Calculated properties

r2SCAN predicts that polar orthorhombic (Pca21) ZrO2 with Y on 3.12% of the cation sites and Cl on 1.56% of the anion sites (stress-free, one quasi-random Zr31YO63Cl cell) (remark: not checked against measurements) has a calculated E_gap (counting any defect levels) of 4.3 eV.